Computed values

[r2SCAN+rVV10] TiO2 (amorphous), reaction Ti-O + H2S → Ti-SH + H-O of one molecule with one Ti-O bond, in the pre-reaction complex at one representative 2.17 Å Ti–O bond, attacked Ti coordinated by 6 O, leaving O by 3 Ti at 102° and 112° to that bond (remark: a learned potential made the glass; other bonds change too): net Bader charge of the titanium atom under attack = 2.24 e, leaving O Bader charge = -1.16 e, QTAIM charge of the molecule's S atom = -0.04 e, net Bader charge on the transferring H = 0.06 e
[r2SCAN+rVV10] amorphous SrTiO3, reaction Ti-O + H2 → Ti-H + H-O of one molecule with one Ti-O bond, at one 1.8 Å bond picked as typical, with the attacked Ti bonded to 4 O, and the leaving O to 1 Ti and 4 Sr at angles of 83°, 86°, 106° and 120° to the bond, in the product (remark: a learned potential made the glass; other bonds change too; reducing the cations instead may be far more favourable; the attacked bond doesn't fully break): net Bader charge of the titanium atom under attack = 2.16 e, leaving O Bader charge = -1.35 e, partial charge (Bader) on the attacking H of the molecule = -0.60 e, net Bader charge on the transferring H = 0.59 e